Simulation summary

compound & space group & system & method & remark & result \\
\hline
amorphous HfO2 with 6.7 OH per nm² & - & reaction OH* + PhCOOH → C7H5O2* + H2O (PhCOOH = benzoic acid), 1.19 nm² cell & r²SCAN+rVV10 & not checked against measurements; one patch of a glass that a learned potential made & reaction energy before product desorption, relative to the separated reactants -1.71 eV; energy of the separated products relative to the separated reactants, with surface annealing -0.61 eV \\
initially clean Mo(100) after adsorption of 2.5 S atoms per nm² & - & 0.79 nm² cell & r²SCAN+rVV10 & r2SCAN+rVV10's magnetism here may be an artefact & ⟨q$_{Bader}$⟩ before modification, surface Mo sites taking up 1 added S -0.07 e; final-state mean Bader charge of surface molybdenum bonded to 1 added S 0.14 e; mean d(Mo–Mo) of intact back bonds, pre-modification, surface Mo receiving 1 added S 2.709 Å; mean bond distance from surface Mo carrying 1 added S to its back-bonded Mo neighbours, intact bonds, after modification 2.801 Å \\
V_S–Mo_S vacancy–substitution complex, coplanar, in isolated monolayer 2H-MoS$_2$ & - & - & r²SCAN+rVV10 with spin–orbit coupling & such values missed their lab check & charge-state transition level (+/0) referenced to the VBM 0.29 eV; charge-state transition level (+/0) under the CBM 1.44 eV; (+1/0) transition level referenced to vacuum -5.83 eV; charge-state transition level (0/-) referenced to the VBM 1.38 eV; charge-state transition level (0/-) under the CBM 0.35 eV; (0/-1) transition level referenced to vacuum -4.74 eV \\
MoN (molybdenum mononitride) & Pnma, no. 62 & H$_{i}$ diffusion, no tunneling, in the slowest direction, along [100] & r²SCAN + harmonic transition-state theory & not checked against measurements; most of the impurity would be trapped at vacancies, so a measured diffusivity would be lower & log10 diffusivity (m²/s, T = 100 °C) -14.2; log10 diffusivity (m²/s, T = 400 °C) -10.6; log10 diffusivity (m²/s, T = 800 °C) -9.1; diffusion E$_a$ (local Arrhenius slope, 400 °C) 0.58 eV; base-10 logarithm of the Arrhenius prefactor for diffusion in m²/s at 400 °C -6.3 \\